Simulation summary

rev-vdW-DF2 run on 1T-ZrTe2 (P-3m1), Pd substituting for Zr, 1 in 9 finished: near-Fermi-level density of states (DOS, window half-width ≈ 0.4 eV) = 0.368 states/eV per atom
r2SCAN+rVV10 run on Ba2CuO4 (I4/mmm, No. 139), Au incorporated on the Cu sublattice, substituted fraction x = 1/5 finished: near-Fermi-level density of states (DOS, window half-width ≈ 0.4 eV) = 0.396 states/eV per atom
hybrid DFT (HSE06) run on IrAgCu2Al4 (P3m1, No. 156), neutral Al antisite on the Ag site, simulation box of 32 atoms finished: near-Fermi-level density of states (DOS, window half-width ≈ 0.4 eV) = 0.194 states/eV per atom
WC run on CaRu2BGe2 (P4/mmm, No. 123) finished: near-Fermi-level density of states (DOS, window half-width ≈ 0.4 eV) = 0.375 states/eV per atom